Calculated properties

amorphous hydrogenated silicon carbonitride (a-SiCN:H) containing 39 at.% hydrogen (Si<sub>36</sub>N<sub>22</sub>C<sub>28</sub>H<sub>54</sub> model), reaction Si-H + NH3 → Si-NH2 + H2 of one molecule with one Si-H bond, for one reaction site picked to give a low-energy transition state, where H bonded to 1 Si is displaced from Si bonded to 2 H, 1 N and 1 C, breaking a 1.5 Å bond by rev-vdW-DF2 on r2SCAN+rVV10 geometries (remark: not checked against measurements; the glass is a bond-switching model) → energy of the molecule beside the bond before it reacts (relative to the free gas and the empty glass) -0.38 eV